With rev-vdW-DF2, we obtain for NbW2S6 (P-3m1, #164) (at 3 GPa) a cell volume per atom of 17.2 Å3/atom.

With DFT-PBE, we obtain for Fe5Si3 (P63/mcm) (-1% biaxial strain in the (0001) plane) a magnetization M of 0.94 Bohr magnetons per atom. Measurements on unstrained Fe5Si3 (D8_8 (Mn5Si3 type), P63/mcm) find a saturation moment per atom of 0.606 μB (0 K).

Calculations on Pt2SSe3 (Pm, #6) with optB88-vdW (remark: doubtful: it relaxed to a cell whose proportions differ from the given one's by over 8%) yield an electronic density of states near the Fermi level (within about 0.4 eV) of 0.181 states/eV per atom.

With LAK, we obtain for Sn5C3 (Pmm2, #25) (remark: doubtful: it includes the strain energy of another functional's geometry) a formation energy from the elements of 0.87 eV/atom.

With vdW-DF-cx, we obtain for Nb2WCN2 (Amm2, #38) a calculated band gap of 0.00 eV.

Calculations on RuPdNi2Ge4 (Pm, #6) with DFT-PBEsol yield an electronic density of states near the Fermi level (within about 0.2 eV) of 0.330 states/eV per atom.

Calculations on HgBe7Te8 (Pm, #6) with DFT-PBEsol yield a CBM effective mass of 0.26 mₑ.

With DFT-PBE, we obtain for Cu3AsS4 (Pmn21) (+1% biaxial strain in the (001) plane) an E(ε) − E(0) of 1.552 meV atom⁻¹ and an average in-plane stress (σxx + σyy)/2 (tensile > 0) of 1.423 GPa.

With PET-OMat-S (machine-learned potential), we obtain for H2MnFeO4 (Pmc21, #26) (-1% uniaxial strain along [010]) an E(ε) − E(0) of 0.370 meV atom⁻¹ and a σ (uniaxial, tension positive) of -1.297 GPa.

With GFN1-xTB (tight binding), we obtain for W2S3Se (Cm, #8) a calculated smallest direct gap of 1.978 eV.

With DFT (LDA), we obtain for InGaMgO4 (R3m, #160) (+2.4% shear strain between [1-100] and [0001]) a calculated smallest direct gap of 2.451 eV.

Calculations on TiZr3O8 (I4/mmm) with DFT-PBE (remark: doubtful) yield a CBM effective mass of 1.70 mₑ.